Calculated properties

Zr4TaN7 in C2, No. 5
functional: r2SCAN, on the structure from HSEsol
electronic permittivity in r2SCAN: 11.26

Ga2Al2Sb3As in P-4m2
functional: r2SCAN, on the structure from r2SCANh
electronic permittivity in r2SCAN: 11.91